Relaxed structures from a DFT study of these cases:
- an O vacancy with added H near the interface of Al2O3 on As-terminated In0.5Ga0.5As(001)
- an O vacancy near the interface of Al2O3 on As-terminated In0.5Ga0.5As(001)

They can include metastable forms and reference structures, such as a clean host or a free molecule. Learned potentials proposed many of the starting structures, and made any amorphous part.

A periodic cell (Al58As56Ga24H5In24O80, charge -1), relaxed in r2SCAN:
247
Lattice="11.849 0 0 0 11.7451 0 -0.5169 -0.4714 31.2563" pbc="T T T"
As 7.98 2.09 0.201
As 0.921 0.754 0.262
As 4.188 4.779 0.265
As 8.138 7.768 0.269
As 10.79 5.001 0.444
H 5.296 5.813 0.38
As 0.808 6.673 0.54
As 9.64 9.726 0.637
As 3.499 9.408 0.672
In 0.028 2.841 1.546
In 5.843 8.787 1.555
Ga 2.698 11.542 1.61
Ga 8.577 0.073 1.709
In 5.793 3.019 1.675
Ga 9.063 6.032 1.877
In 11.737 8.72 1.936
Ga 2.707 5.817 1.951
As 4.174 1.383 3.005
As 10.142 1.47 3.083
As 7.467 4.485 3.108
As 4.267 7.284 3.216
As 7.316 10.253 3.195
As 1.485 4.193 3.3
As 1.464 10.229 3.336
As 10.195 7.363 3.54
In 5.727 0.003 4.632
Ga 8.765 2.905 4.571
In 11.652 -0.01 4.666
Ga 2.924 2.806 4.67
In 5.809 5.803 4.694
Ga 2.882 8.732 4.694
In -0.057 5.719 4.784
Ga 8.713 8.848 4.768
As 1.495 1.393 6.128
As 7.391 1.449 6.072
As 4.249 4.291 6.149
As 4.205 10.246 6.149
As 10.09 4.308 6.158
As 1.527 7.269 6.165
As 7.36 7.322 6.167
As 10.109 10.281 6.19
Ga 2.837 -0.06 7.62
Ga 8.745 0.008 7.594
In -0.098 2.873 7.604
In 5.843 2.87 7.638
Ga 2.88 5.79 7.589
Ga 8.749 5.844 7.595
In -0.107 8.758 7.599
In 5.794 8.797 7.653
As 4.217 1.411 9.082
As 10.133 1.423 9.061
As 1.495 4.367 9.054
As 7.403 4.39 9.089
As 4.205 7.266 9.061
As 10.121 7.302 9.061
As 1.48 10.227 9.083
As 7.413 10.284 9.078
In -0.12 -0.037 10.545
Ga 2.853 2.902 10.522
Ga 8.799 2.919 10.509
In -0.133 5.816 10.515
Ga 2.842 8.721 10.521
Ga 8.779 8.809 10.537
In 5.842 -0.006 10.582
In 5.778 5.833 10.577
As 4.255 10.176 11.934
As 1.46 1.481 11.978
As 7.448 1.516 12.014
As 4.195 4.333 12.044
As 10.188 4.3 12.001
As 1.425 7.293 11.982
As 7.403 7.325 11.978
As 10.153 10.261 12.033
Ga 2.875 -0.058 13.283
Ga 2.734 5.782 13.44
Ga 8.779 5.797 13.35
Ga 8.851 0.09 13.477
In -0.099 8.785 13.522
In 5.863 8.805 13.519
In -0.098 2.879 13.6
In 5.86 2.938 13.565
As 4.198 1.335 14.78
As 4.076 7.31 14.78
As 10.029 7.267 14.847
As 1.506 10.392 14.828
As 7.491 10.399 14.878
As 7.447 4.522 14.974
As 1.465 4.355 15.105
As 10.218 1.418 15.156
Ga 2.953 8.969 16.219
In 5.639 5.957 16.339
Ga 8.873 8.925 16.321
In 5.698 -0.08 16.381
Ga 2.915 2.677 16.416
Ga 8.735 2.989 16.443
In 11.567 5.876 16.414
In 0.069 -0.083 16.698
As 4.774 3.826 17.465
As 0.865 8.043 17.454
As 6.684 8.09 17.478
H 8.483 0.397 17.74
As 7.378 1.441 17.796
As 4.742 9.686 17.825
As 2.23 0.799 17.93
As 10.759 9.552 17.935
As 10.013 4.561 18.187
H 1.264 5.106 18.791
H 1.221 7.755 18.904
Al 3.363 3.821 19.322
O 1.449 4.532 19.56
Al -0.31 3.558 19.802
O 6.868 5.901 19.752
O 9.573 11.384 19.777
O -0.087 1.837 19.895
Al 8.613 5.686 19.945
Al 6.91 7.833 19.883
O 6.893 9.588 20.224
O 4.52 0.324 20.298
Al 1.486 0.986 20.34
Al 7.473 1.715 20.276
O 3.846 5.227 20.443
O 8.753 7.46 20.385
O 9.176 2.211 20.536
Al 10.497 0.808 20.616
Al 4.39 1.99 20.593
Al 8.29 10.614 20.565
O 6.077 2.755 20.688
Al 5.608 10.823 20.683
Al 5.491 5.726 20.827
O 7.117 0.128 21.006
Al 2.256 5.698 21.137
O 5.487 7.49 21.095
O 0.506 11.411 21.096
O 11.093 3.814 21.504
O 2.689 7.418 21.485
O 8.681 4.912 21.557
O 0.527 6.228 21.59
Al 9.77 8.17 21.694
O 11.476 8.682 21.895
O 9.095 9.804 21.926
Al 9.279 3.269 21.973
Al 4.185 8.266 22.04
O 4.695 10.006 22.046
Al 2.384 2.582 22.308
O 1.929 4.339 22.301
O 10.324 0.727 22.435
Al 6.041 3.258 22.422
O 6.182 5.08 22.362
Al 1.096 7.732 22.393
Al 0.461 10.247 22.373
O 4.257 2.559 22.457
O 7.715 2.502 22.612
Al 0.2 4.816 22.581
Al 7.837 5.84 22.89
O 9.226 7.072 22.99
O 1.831 9.351 23.019
Al 9.629 10.809 23.272
Al 11.178 1.81 23.551
O 1.059 2.235 23.602
O 10.015 3.116 23.634
Al 4.721 10.962 23.61
O 5.795 0.717 23.738
O 4.094 7.706 23.749
O 11.313 10.653 23.852
O 8.329 -0.082 24.031
Al 7.393 1.418 23.977
O 3.436 0.491 24.138
O 1.293 7.181 24.086
O 7.038 7.066 24.204
O 6.019 3.123 24.273
O -0.37 5.116 24.269
Al 4.534 1.947 24.4
O 8.22 4.851 24.37
O 6.043 9.977 24.43
Al 8.756 7.624 24.628
Al 2.538 8.524 24.559
O 8.974 9.347 24.585
O 3.239 3.277 24.783
Al 5.376 7.166 24.816
Al 9.899 4.398 24.892
O 3.668 9.946 24.861
Al 7.639 10.365 25.034
Al 6.63 4.545 25.107
O 11.164 1.354 25.25
Al 1.673 2.517 25.273
O 5.127 5.469 25.312
Al 0.853 5.954 25.322
Al -0.333 11.352 25.467
Al 2.909 -0.325 25.68
O 7.912 1.657 25.73
Al 3.652 4.593 25.885
O 9.582 6.801 25.912
O 2.503 5.861 25.993
Al 5.221 9.812 26.035
O 1.225 10.739 25.96
O 2.369 1.271 26.325
O 4.927 1.875 26.268
O 0.912 3.687 26.289
O 2.159 8.417 26.32
Al 9.653 1.578 26.406
O 9.793 3.498 26.392
O 5.258 8.049 26.354
O 10.093 -0.284 26.537
Al 6.563 2.231 26.723
O 7.013 10.207 26.664
O 6.767 4.008 26.755
O 0.304 6.599 26.885
O 4.297 11.061 26.911
Al 10.599 7.389 27.222
O 11.112 9.09 27.323
Al 1.072 9.506 27.363
Al 3.497 1.978 27.544
O 3.506 3.798 27.512
Al 2.104 6.953 27.479
Al 1.029 3.583 28.034
Al 10.52 10.643 28.049
Al 5.157 7.548 28.08
O 9.403 1.834 28.224
Al 9.632 3.63 28.183
O 3.771 6.468 28.297
Al 7.6 9.959 28.33
O 6.902 1.931 28.394
Al 6.712 4.754 28.355
O 6.539 6.494 28.447
O 8.323 8.397 28.389
O 0.362 11.035 28.418
O 1.801 2.064 28.643
O 11.266 3.995 28.709
O 1.737 8.39 28.673
Al 4.688 11.168 28.67
O 8.421 4.814 28.771
O 1.616 5.163 28.802
O 10.295 6.651 28.828
O 4.647 9.09 28.804
O 8.988 11.007 28.849
O 4.421 1.278 28.927
Al 3.535 4.831 29.027
Al 8.397 6.784 29.091
O 6.461 11.111 29.067
Al 8.065 0.789 29.156
O 2.901 10.983 29.192
Al 1.475 0.395 29.343
O 5.413 3.999 29.256
Al -0.201 5.586 29.474
Al 3.009 9.225 29.598
Al 5.688 2.261 29.673
H 9.596 9.391 30.474

A periodic cell (Al58As56Ga24H5In24O80, charge -1), relaxed in r2SCAN:
247
Lattice="11.849 0 0 0 11.7451 0 -0.5169 -0.4714 31.2563" pbc="T T T"
As 7.972 2.091 0.181
As 0.93 0.768 0.262
As 4.198 4.789 0.281
As 8.138 7.785 0.26
As 10.83 5.036 0.445
H 5.31 5.82 0.384
As 0.844 6.719 0.544
As 9.647 9.738 0.63
As 3.51 9.428 0.669
In 0.044 2.859 1.545
In 5.849 8.802 1.562
Ga 2.708 11.558 1.615
Ga 8.583 0.085 1.705
In 5.807 3.026 1.682
Ga 9.071 6.052 1.863
In 11.741 8.742 1.947
Ga 2.72 5.838 1.963
As 4.183 1.394 3.01
As 10.15 1.487 3.077
As 7.482 4.499 3.103
As 4.278 7.302 3.225
As 7.326 10.266 3.196
As 1.495 4.209 3.304
As 1.473 10.247 3.341
As 10.199 7.372 3.538
In 5.736 0.013 4.639
Ga 8.776 2.918 4.574
In 11.658 0.008 4.67
Ga 2.931 2.819 4.677
In 5.823 5.814 4.697
Ga 2.889 8.748 4.703
In -0.051 5.731 4.789
Ga 8.72 8.857 4.773
As 1.502 1.406 6.134
As 7.401 1.461 6.074
As 4.259 4.303 6.151
As 10.099 4.318 6.164
As 1.534 7.282 6.169
As 7.369 7.333 6.173
As 4.213 10.258 6.157
As 10.118 10.292 6.191
Ga 2.843 -0.048 7.629
Ga 8.752 0.017 7.599
In -0.09 2.883 7.615
In 5.851 2.88 7.645
Ga 2.887 5.801 7.595
Ga 8.757 5.854 7.605
In -0.102 8.769 7.608
In 5.801 8.806 7.663
As 4.224 1.42 9.089
As 10.139 1.43 9.068
As 1.503 4.378 9.061
As 7.411 4.398 9.095
As 4.213 7.273 9.069
As 10.127 7.312 9.069
As 1.486 10.237 9.09
As 7.422 10.293 9.084
Ga 2.862 2.913 10.534
Ga 8.806 2.927 10.519
In -0.13 5.823 10.526
Ga 2.846 8.728 10.529
In -0.116 -0.032 10.556
In 5.847 -0.001 10.592
In 5.786 5.839 10.588
Ga 8.784 8.817 10.551
As 4.261 10.179 11.943
As 1.462 1.492 11.983
As 7.452 1.523 12.021
As 10.188 4.31 12.013
As 1.431 7.299 11.989
As 7.411 7.33 11.99
As 10.16 10.264 12.047
As 4.205 4.342 12.058
Ga 2.876 -0.05 13.284
Ga 8.784 5.808 13.376
Ga 8.853 0.096 13.486
Ga 2.737 5.79 13.454
In -0.101 8.775 13.54
In 5.86 8.798 13.533
In -0.088 2.895 13.611
In 5.874 2.946 13.581
As 4.196 1.345 14.779
As 4.075 7.312 14.806
As 1.512 10.392 14.825
As 10.054 7.245 14.881
As 7.496 10.393 14.88
As 7.452 4.53 15
As 1.469 4.371 15.117
As 10.218 1.434 15.157
Ga 2.939 8.972 16.244
Ga 8.881 8.914 16.32
In 5.688 -0.09 16.363
Ga 2.922 2.703 16.414
In 5.612 5.926 16.371
Ga 8.77 3.021 16.473
In -0.253 5.866 16.495
In 0.06 -0.078 16.676
As 4.747 3.814 17.544
As 0.857 8.063 17.473
As 6.683 8.075 17.477
H 8.463 0.399 17.713
As 7.363 1.448 17.754
As 4.756 9.686 17.836
As 2.226 0.798 17.897
As 10.756 9.572 17.931
As 10.075 4.522 18.239
H 1.215 7.792 18.923
Al 3.214 3.826 19.342
O 9.531 11.419 19.745
Al -0.106 3.589 19.822
O 1.516 4.429 19.78
O 6.884 5.882 19.76
O -0.103 1.813 19.89
Al 8.634 5.671 19.937
Al 6.912 7.81 19.878
Al 7.421 1.696 20.214
O 6.893 9.563 20.231
O 4.521 0.327 20.275
Al 1.446 0.889 20.27
O 8.759 7.446 20.384
Al 10.368 0.923 20.541
Al 4.397 2.005 20.486
O 9.098 2.248 20.514
O 3.848 5.194 20.481
Al 8.277 10.607 20.543
Al 5.583 10.795 20.637
O 6.065 2.757 20.678
Al 5.487 5.705 20.813
O 7.093 0.117 20.979
Al 2.192 5.692 20.972
O 5.47 7.472 21.077
O 0.656 11.28 21.079
O 2.65 7.391 21.448
O 11.147 3.734 21.538
O 8.711 4.915 21.566
O 0.519 6.158 21.624
Al 9.771 8.157 21.69
O 11.482 8.621 21.924
O 9.12 9.806 21.89
Al 9.259 3.265 21.97
Al 4.153 8.242 22.008
O 4.664 9.991 22.017
Al 2.389 2.339 22.239
O 10.344 0.736 22.363
Al 6.028 3.249 22.411
O 6.188 5.071 22.356
Al 1.097 7.664 22.425
Al 0.49 10.184 22.37
O 4.234 2.541 22.466
O 2.016 4.346 22.474
O 7.7 2.506 22.626
Al 0.14 4.8 22.632
Al 7.837 5.838 22.881
O 9.228 7.063 22.991
O 1.825 9.275 23.06
Al 9.65 10.834 23.215
H 2.592 4.414 23.267
Al 11.18 1.813 23.503
O 1.069 2.232 23.586
O 9.999 3.105 23.631
Al 4.709 10.952 23.578
O 4.09 7.689 23.731
O 5.783 0.709 23.754
O 11.322 10.668 23.819
O 8.341 -0.082 23.994
Al 7.386 1.404 23.967
O 3.408 0.506 24.099
O 1.32 7.082 24.107
O 7.042 7.065 24.2
O 5.989 3.137 24.264
O -0.399 5.096 24.305
Al 4.521 1.961 24.378
O 8.208 4.848 24.368
O 6.04 9.963 24.394
Al 8.763 7.622 24.626
Al 2.547 8.486 24.567
O 8.981 9.342 24.563
O 3.209 3.364 24.761
Al 5.383 7.182 24.804
O 3.664 9.952 24.842
Al 9.867 4.377 24.895
Al 7.641 10.355 24.99
Al 6.616 4.551 25.095
O 11.161 1.363 25.214
Al 1.655 2.545 25.263
O 5.125 5.488 25.318
Al -0.335 -0.383 25.438
Al 0.848 5.886 25.388
Al 2.899 -0.314 25.653
O 7.894 1.647 25.717
Al 3.672 4.617 25.936
O 9.581 6.804 25.919
O 2.515 5.874 26.039
Al 5.221 9.826 26.009
O 1.219 10.76 25.954
O 4.895 1.909 26.248
O 2.367 1.301 26.289
O 0.91 3.747 26.27
O 5.245 8.063 26.344
O 2.147 8.429 26.318
Al 9.639 1.57 26.391
O 9.779 3.48 26.39
O 10.098 -0.276 26.516
O 7.013 10.216 26.625
Al 6.543 2.235 26.706
O 6.753 4.011 26.743
O 0.303 6.599 26.918
O 4.296 11.082 26.883
Al 10.592 7.393 27.233
O 11.109 9.096 27.319
Al 1.066 9.526 27.36
Al 3.479 1.983 27.542
O 3.492 3.802 27.533
Al 2.099 6.98 27.495
Al 1.021 3.6 28.033
Al 10.515 10.652 28.032
Al 5.15 7.558 28.074
O 9.385 1.821 28.213
Al 9.614 3.616 28.181
Al 6.702 4.754 28.349
O 3.761 6.481 28.319
Al 7.597 9.959 28.292
O 6.884 1.936 28.376
O 6.528 6.496 28.436
O 8.309 8.394 28.362
O 0.352 11.045 28.412
O 1.782 2.062 28.613
Al 4.683 11.174 28.646
O 11.25 3.994 28.69
O 1.735 8.413 28.673
O 8.41 4.808 28.766
O 1.606 5.148 28.834
O 10.277 6.655 28.837
O 4.644 9.109 28.789
O 8.98 11.002 28.824
O 4.412 1.283 28.915
O 6.462 11.12 29.029
Al 8.035 0.776 29.136
Al 3.517 4.843 29.054
Al 8.384 6.789 29.084
O 2.894 10.995 29.169
Al 1.465 0.4 29.338
O 5.406 4.005 29.255
Al -0.238 5.573 29.502
Al 3.01 9.243 29.596
Al 5.679 2.268 29.665
H 9.607 9.403 30.468

A periodic cell (Al58As56Ga24H5In24O80, charge +1), relaxed in HSE06:
247
Lattice="11.849 0 0 0 11.7451 0 -0.5169 -0.4714 31.2563" pbc="T T T"
As 0.904 0.708 0.236
As 7.954 2.076 0.245
As 4.15 4.72 0.232
As 8.117 7.75 0.271
As 10.646 4.828 0.414
H 5.257 5.744 0.43
As 0.651 6.498 0.526
As 3.454 9.319 0.637
As 9.601 9.695 0.643
In 5.792 8.728 1.545
In 11.808 2.747 1.56
Ga 2.651 11.452 1.595
Ga 8.529 0.001 1.746
In 5.724 2.922 1.685
Ga 2.623 5.72 1.913
Ga 9.001 5.928 1.864
In 11.684 8.611 1.894
As 4.115 1.286 3.004
As 10.097 1.377 3.106
As 7.387 4.398 3.107
As 4.202 7.19 3.175
As 7.26 10.163 3.201
As 1.42 4.104 3.292
As 1.403 10.119 3.3
As 10.142 7.273 3.513
Ga 8.701 2.817 4.57
In 5.67 11.654 4.63
Ga 2.859 2.708 4.662
In 5.727 5.71 4.678
Ga 2.822 8.627 4.668
In 11.601 11.607 4.655
In 11.73 5.634 4.765
Ga 8.66 8.74 4.761
As 1.438 1.271 6.115
As 7.338 1.342 6.072
As 4.194 4.185 6.145
As 10.046 4.211 6.149
As 4.153 10.134 6.132
As 1.471 7.165 6.158
As 7.301 7.207 6.153
As 10.064 10.164 6.19
Ga 8.694 -0.107 7.584
In 5.785 2.757 7.627
In 11.697 2.754 7.574
Ga 2.821 5.677 7.579
Ga 8.698 5.733 7.583
In 11.69 8.64 7.595
In 5.74 8.682 7.627
Ga 2.784 11.564 7.606
As 1.44 4.233 9.042
As 4.175 1.277 9.08
As 10.096 1.306 9.052
As 7.354 4.268 9.079
As 4.166 7.148 9.051
As 10.079 7.179 9.067
As 1.435 10.099 9.085
As 7.363 10.152 9.067
Ga 2.805 2.769 10.502
Ga 8.753 2.796 10.488
In 11.668 5.673 10.5
Ga 2.802 8.589 10.513
Ga 8.726 8.679 10.529
In -0.162 11.585 10.522
In 5.793 -0.156 10.566
In 5.74 5.715 10.553
As 1.408 1.355 11.979
As 7.403 1.375 11.992
As 4.171 4.198 12.023
As 10.128 4.178 12.008
As 1.405 7.123 11.973
As 7.347 7.192 11.994
As 4.226 10.025 11.954
As 10.117 10.134 12.018
Ga 2.835 -0.188 13.255
Ga 8.801 -0.048 13.444
Ga 2.724 5.621 13.431
Ga 8.727 5.676 13.363
In 5.831 2.803 13.516
In -0.16 8.598 13.451
In -0.158 2.753 13.577
In 5.797 8.631 13.55
As 1.487 10.167 14.739
As 4.198 1.194 14.764
As 4.071 7.066 14.871
As 10.022 7.101 14.857
As 7.47 10.245 14.862
As 7.439 4.317 15.007
As 10.147 1.306 15.15
As 1.392 4.234 15.102
Ga 2.924 8.807 16.206
In 5.725 -0.22 16.349
Ga 2.772 2.5 16.283
Ga 8.859 8.768 16.275
In 5.765 5.79 16.389
In 11.557 5.766 16.493
In -0.052 11.422 16.474
Ga 8.752 2.87 16.552
As 0.817 7.954 17.464
As 6.662 7.996 17.486
As 2.234 0.461 17.626
As 4.547 3.641 17.553
As 4.716 9.56 17.78
As 7.269 1.418 17.903
As 10.721 9.448 17.886
H 8.284 0.305 18.064
As 10.057 4.493 18.287
H 1.145 7.673 18.918
Al 3.173 4.051 19.381
Al 4.961 2.025 19.453
O 9.644 -0.249 19.777
Al 1.286 0.623 19.757
O 1.522 4.526 19.824
O 6.904 5.954 19.826
O 4.733 0.401 19.898
O 0.026 1.879 19.919
Al -0.087 3.68 19.894
Al 6.94 7.899 19.896
Al 8.656 5.746 19.977
O 6.948 9.679 20.149
H 3.358 2.58 20.182
O 8.788 7.524 20.386
O 9.22 2.364 20.543
O 3.878 5.272 20.495
Al 8.351 10.691 20.539
Al 10.42 1.035 20.563
Al 7.518 1.833 20.612
O 6.057 2.872 20.62
Al 5.664 10.911 20.618
Al 5.513 5.828 20.885
Al 2.19 5.844 21.048
O 7.17 0.169 21.072
O 5.485 7.592 21.096
O 0.941 11.394 21.104
O 2.651 7.543 21.396
O 11.222 3.805 21.63
O 8.775 4.991 21.608
O 0.44 6.337 21.569
Al 9.809 8.246 21.686
O -0.342 8.801 21.872
O 9.137 9.885 21.896
Al 9.374 3.373 22.021
Al 4.142 8.388 21.998
O 4.687 10.151 21.967
O 10.54 0.788 22.325
Al 5.996 3.333 22.396
O 6.236 5.141 22.387
Al 1.093 7.818 22.376
Al 0.546 10.32 22.375
O 7.702 2.513 22.459
O 2.075 4.842 22.545
O 4.324 2.795 22.673
Al 0.259 4.968 22.653
Al 7.903 5.899 22.93
O 9.22 7.189 23
O 1.892 9.398 23.019
Al 2.758 3.363 23.07
Al 9.673 10.833 23.284
Al 11.412 1.933 23.354
O 1.224 2.573 23.375
Al 4.746 11.034 23.583
O 5.856 0.775 23.74
O 10.029 3.023 23.691
O 4.097 7.766 23.698
O 11.355 10.692 23.832
O 8.418 0.072 23.996
Al 7.419 1.554 23.998
O 1.239 7.286 24.078
O 3.499 0.558 24.158
O 6.207 3.14 24.29
O -0.391 5.163 24.322
O 7.052 7.046 24.25
Al 4.625 1.971 24.432
O 8.308 4.871 24.384
O 6.075 10.04 24.358
O 8.972 9.475 24.526
Al 8.751 7.743 24.638
Al 2.553 8.592 24.558
O 3.165 3.342 24.815
Al 5.356 7.189 24.784
O 3.721 9.998 24.839
Al 9.946 4.328 24.925
O -0.02 1.388 24.986
Al 7.64 10.508 24.954
Al 6.671 4.643 25.104
Al 1.482 2.398 25.319
O 5.088 5.476 25.262
Al 0.795 6.121 25.342
Al -0.155 -0.288 25.393
Al 2.993 -0.276 25.695
O 7.875 1.678 25.808
Al 3.604 4.662 25.934
O 9.563 6.999 25.944
O 1.33 10.745 25.928
O 2.437 5.905 25.985
Al 5.274 9.853 25.984
O 4.922 2.009 26.261
O 0.903 3.668 26.332
O 5.284 8.095 26.31
O 2.2 8.442 26.311
O 2.426 1.295 26.354
O 10.309 0.071 26.478
O 9.832 3.472 26.461
Al 9.49 1.684 26.617
O 7.063 10.258 26.586
Al 6.538 2.349 26.768
O 6.792 4.116 26.756
O 0.265 6.738 26.914
O 4.389 11.116 26.88
Al 10.551 7.574 27.258
O 11.122 9.271 27.26
Al 1.113 9.565 27.34
O 3.492 3.868 27.534
Al 2.11 6.998 27.499
Al 3.482 2.049 27.578
Al 10.615 10.846 27.987
Al 1.078 3.664 28.056
Al 5.181 7.625 28.052
Al 7.674 10.02 28.241
Al 9.672 3.717 28.326
O 3.812 6.528 28.257
O 8.398 8.467 28.347
O 9.36 1.942 28.382
O 6.887 2.028 28.426
Al 6.741 4.862 28.359
O 6.567 6.597 28.429
O 0.455 11.137 28.374
Al 4.739 11.222 28.645
O 1.843 2.142 28.677
O 11.322 4.114 28.731
O 1.65 5.315 28.743
O 1.76 8.465 28.656
O 9.029 11.121 28.698
O 8.446 4.929 28.763
O 10.321 6.774 28.846
O 4.687 9.165 28.779
O 4.455 1.34 28.912
Al 3.595 4.913 29.037
O 6.535 11.171 29.006
Al 8.421 6.875 29.106
Al 7.976 0.801 29.206
O 5.429 4.107 29.245
O 2.97 11.047 29.2
Al 1.539 0.456 29.37
Al -0.122 5.745 29.386
Al 3.047 9.285 29.589
Al 5.669 2.364 29.707
H 9.508 9.429 30.471

A periodic cell (Al58As56Ga24H5In24O80, net moment 1 μB), relaxed in HSE06:
247
Lattice="11.849 0 0 0 11.7451 0 -0.5169 -0.4714 31.2563" pbc="T T T"
As 0.918 0.744 0.244
As 7.946 2.077 0.222
As 4.166 4.742 0.216
As 8.128 7.766 0.275
As 10.704 4.912 0.42
H 5.271 5.777 0.356
As 0.715 6.572 0.514
As 3.474 9.37 0.65
As 9.613 9.716 0.642
In 5.814 8.764 1.549
In -0.011 2.804 1.553
Ga 2.681 11.512 1.599
Ga 8.544 0.04 1.74
In 5.749 2.988 1.682
Ga 2.666 5.771 1.91
Ga 9.035 5.988 1.875
In 11.718 8.674 1.893
As 4.145 1.352 3.009
As 10.118 1.436 3.094
As 7.423 4.456 3.107
As 4.233 7.244 3.184
As 7.277 10.217 3.203
As 1.448 4.166 3.29
As 1.431 10.188 3.307
As 10.178 7.339 3.519
In 5.7 -0.023 4.639
Ga 8.736 2.882 4.575
In 11.633 -0.056 4.661
Ga 2.89 2.781 4.671
In 5.77 5.779 4.688
Ga 2.853 8.697 4.677
In 11.766 5.701 4.776
Ga 8.692 8.814 4.767
As 1.462 1.36 6.127
As 7.363 1.422 6.077
As 4.177 10.214 6.144
As 4.222 4.267 6.152
As 10.073 4.288 6.157
As 1.498 7.244 6.166
As 7.33 7.29 6.164
As 10.09 10.249 6.194
Ga 2.813 -0.086 7.623
Ga 8.724 -0.017 7.599
In -0.12 2.849 7.602
In 5.819 2.847 7.639
Ga 2.854 5.768 7.596
Ga 8.729 5.821 7.6
In 11.72 8.732 7.605
In 5.772 8.773 7.649
As 4.202 1.384 9.093
As 10.117 1.403 9.069
As 1.465 4.343 9.065
As 7.378 4.364 9.094
As 4.189 7.247 9.068
As 10.105 7.28 9.075
As 1.455 10.201 9.094
As 7.389 10.257 9.085
In -0.138 -0.058 10.549
Ga 2.84 2.886 10.53
Ga 8.781 2.901 10.518
In -0.151 5.797 10.533
Ga 2.824 8.7 10.533
In 5.823 -0.037 10.592
In 5.765 5.816 10.577
Ga 8.761 8.789 10.551
As 1.438 1.464 11.984
As 7.427 1.492 12.025
As 10.159 4.294 12.025
As 1.412 7.271 12.008
As 7.376 7.307 11.997
As 4.246 10.145 11.961
As 4.189 4.326 12.059
As 10.147 10.241 12.052
Ga 2.859 -0.072 13.282
Ga 8.755 5.801 13.383
Ga 8.836 0.071 13.484
Ga 2.735 5.773 13.469
In -0.119 8.753 13.543
In -0.106 2.877 13.594
In 5.86 2.933 13.563
In 5.832 8.758 13.552
As 4.19 1.332 14.778
As 1.515 10.357 14.836
As 10.039 7.229 14.895
As 4.078 7.262 14.877
As 7.474 10.364 14.882
As 7.429 4.503 15.02
As 1.429 4.364 15.122
As 10.213 1.426 15.153
Ga 2.928 8.949 16.283
Ga 8.873 8.908 16.32
In 5.692 -0.099 16.351
Ga 2.864 2.684 16.365
In 5.656 5.912 16.443
Ga 8.787 3.019 16.481
In 11.574 5.867 16.517
In 0.041 -0.1 16.635
As 4.756 3.699 17.54
As 0.827 8.067 17.488
As 6.669 8.092 17.517
H 8.486 0.385 17.705
As 7.386 1.431 17.738
As 2.255 0.766 17.847
As 10.749 9.586 17.922
As 4.764 9.705 17.86
As 10.078 4.522 18.269
H 1.167 7.793 18.939
Al 3.203 3.99 19.26
O 9.535 -0.288 19.765
O 1.532 4.456 19.762
O 6.898 5.906 19.8
Al -0.094 3.629 19.874
Al 6.917 7.84 19.917
O -0.053 1.842 19.95
Al 8.65 5.701 19.974
Al 1.482 0.897 20.155
Al 7.454 1.729 20.18
O 6.886 9.598 20.238
O 4.446 0.4 20.347
O 8.771 7.476 20.395
Al 10.363 0.973 20.54
O 9.123 2.289 20.528
O 3.866 5.205 20.468
Al 4.454 2.074 20.574
Al 8.263 10.649 20.551
Al 5.542 10.837 20.593
O 6.12 2.807 20.658
O 7.06 0.161 20.921
Al 5.503 5.734 20.853
Al 2.185 5.712 21.043
O 5.465 7.493 21.097
H 2.3 2.011 21.245
O 0.91 11.391 21.187
O 2.64 7.428 21.416
O 11.161 3.759 21.591
O 8.747 4.933 21.597
O 0.44 6.249 21.567
Al 9.78 8.205 21.694
O -0.362 8.733 21.887
O 9.102 9.845 21.895
Al 9.308 3.285 22.006
Al 4.13 8.274 22.004
O 4.666 10.016 21.994
O 10.433 0.706 22.332
O 4.34 2.676 22.365
Al 6.114 3.281 22.418
O 6.231 5.092 22.384
Al 1.078 7.727 22.368
Al 0.545 10.25 22.386
O 2.014 4.623 22.486
O 7.747 2.523 22.635
Al 0.218 4.87 22.628
Al 2.655 3.04 22.827
Al 7.886 5.841 22.917
O 9.204 7.125 22.999
O 1.874 9.309 23.024
Al 9.672 10.818 23.243
Al 11.315 1.81 23.403
O 1.129 2.4 23.452
Al 4.735 10.947 23.562
O 5.835 0.716 23.748
O 10.033 2.985 23.68
O 4.079 7.688 23.715
O 11.345 10.658 23.836
O 8.398 -0.023 24.019
Al 7.421 1.452 24
O 3.484 0.488 24.119
O 1.235 7.195 24.071
O 6.044 3.114 24.283
O 11.433 5.104 24.304
O 7.036 6.993 24.259
O 8.266 4.813 24.381
O 6.066 9.976 24.368
Al 4.606 1.886 24.478
Al 2.542 8.503 24.545
O 8.978 9.387 24.539
O 3.207 3.213 24.634
Al 8.743 7.664 24.64
Al 5.343 7.131 24.792
O 3.701 9.932 24.836
Al 9.915 4.283 24.897
Al 7.645 10.404 24.965
O -0.178 1.347 25.099
Al 6.624 4.587 25.081
Al 1.423 2.322 25.285
O 5.059 5.427 25.261
Al 0.794 6.015 25.32
Al -0.211 -0.369 25.422
Al 2.966 -0.345 25.668
O 7.871 1.645 25.786
Al 3.563 4.548 25.811
O 9.55 6.907 25.947
O 1.298 10.699 25.941
O 2.445 5.835 25.953
Al 5.255 9.8 25.983
O 2.41 1.246 26.302
O 4.917 1.918 26.282
O 0.938 3.643 26.281
O 5.271 8.043 26.317
O 2.179 8.383 26.302
O 9.828 3.424 26.435
O 10.229 -0.066 26.491
Al 9.519 1.616 26.564
O 7.043 10.203 26.598
O 6.777 4.059 26.735
Al 6.537 2.295 26.757
O 0.272 6.648 26.896
O 4.358 11.062 26.871
Al 10.567 7.478 27.236
O 11.112 9.182 27.27
Al 1.098 9.5 27.34
O 3.476 3.801 27.458
Al 2.108 6.933 27.469
Al 3.462 1.986 27.55
Al 1.068 3.614 28.015
Al 10.573 10.747 28.002
Al 5.167 7.57 28.051
O 9.355 1.88 28.336
Al 9.655 3.66 28.273
Al 6.724 4.801 28.338
O 3.794 6.479 28.25
Al 7.638 9.973 28.259
O 6.878 1.979 28.416
O 6.551 6.536 28.438
O 8.359 8.422 28.37
O 0.41 11.071 28.385
O 1.819 2.08 28.627
Al 4.713 11.175 28.635
O 11.307 4.047 28.7
O 1.644 5.231 28.732
O 1.753 8.401 28.65
O 9.004 11.057 28.738
O 8.429 4.86 28.755
O 10.306 6.705 28.831
O 4.671 9.113 28.778
O 4.425 1.29 28.907
Al 3.58 4.846 28.976
O 6.504 11.135 29.008
Al 8.407 6.822 29.099
Al 7.977 0.765 29.192
O 5.396 4.044 29.204
O 2.935 10.994 29.169
Al 1.509 0.406 29.347
Al -0.147 5.667 29.396
Al 3.03 9.236 29.58
Al 5.651 2.307 29.687
H 9.515 9.436 30.468
